DFT results

Crystal; Symmetry; Functional; Remark; Result
FeCr2Ti3(PO4)6; P1, triclinic; r2SCAN+U; -; "elastic stiffness C11 188 GPa; elastic stiffness C12 106 GPa; elastic stiffness C13 86.0 GPa; elastic stiffness C22 195 GPa; elastic stiffness C23 89.3 GPa; elastic stiffness C33 184 GPa"
AgSb2O6; C2/m; DFT-r2SCAN; elastically unstable; elastic stiffness C46 27.9 GPa
BaRu3Sn6; Cmcm; DFT-r2SCAN; -; "elastic stiffness C44 32.6 GPa; elastic stiffness C55 46.6 GPa; elastic stiffness C66 15.4 GPa"
ZrV2Te6; C2/m, monoclinic; r2SCAN+rVV10; -; elastic stiffness C46 7.5 GPa
C4H6Mn2O6; P21/c, monoclinic; r2SCAN+U+rVV10; -; elastic stiffness C46 6.4 GPa
C7H5N4Tl; C2/c; r2SCAN+rVV10; -; elastic stiffness C46 0.3 GPa
Sc2CrF8; C2/m; r2SCAN+U; elastically unstable; elastic stiffness C46 -9.4 GPa
Ba2Pt2In; C2/c, monoclinic; DFT-r2SCAN; -; "elastic stiffness C44 22.5 GPa; elastic stiffness C55 27.7 GPa; elastic stiffness C66 23.3 GPa; elastic stiffness C15 -4.2 GPa; elastic stiffness C25 1.4 GPa; elastic stiffness C35 -2.3 GPa"
C12H8N4O14Pr2; C2/c; r2SCAN+rVV10; -; "elastic stiffness C44 21.4 GPa; elastic stiffness C55 9.1 GPa; elastic stiffness C66 8.1 GPa; elastic stiffness C15 9.4 GPa; elastic stiffness C25 -0.1 GPa; elastic stiffness C35 -1.1 GPa"
PbFeO4; P2/c; r2SCAN+U; -; elastic stiffness C46 -2.1 GPa
BaAg6O4; Pnna; DFT-r2SCAN; -; "elastic stiffness C11 70.5 GPa; elastic stiffness C12 47.9 GPa; elastic stiffness C13 53.7 GPa; elastic stiffness C22 79.3 GPa; elastic stiffness C23 50.6 GPa; elastic stiffness C33 79.4 GPa"
Cs2KTlF6; Fm-3m, cubic; DFT-r2SCAN; -; "elastic stiffness C11 72.9 GPa; elastic stiffness C12 16.6 GPa; elastic stiffness C44 10.7 GPa"